DFT results

AgCo4MnSe8 (F-43m, no. 216) | sX-LDA | net spin moment 0.29 Bohr magnetons per atom
Mg5AuZn2 (Fmmm, no. 69), neutral magnesium vacancy (V_Mg) (6-fold site), 32-atom cell, from the pure elements | r²SCAN | energy of formation 0.80 eV
Ba2IrZnN (P4/mmm, no. 123) | r²SCAN | unit cell dimension a 5.800 angstrom | c 3.781 angstrom
Au3InGaSb(001) (P2_1/m, no. 11), 8.1 Å film | HSE06 (remark: doubtful: the k-mesh, or the interpolation on it, may be too coarse) | workfunction 4.27 eV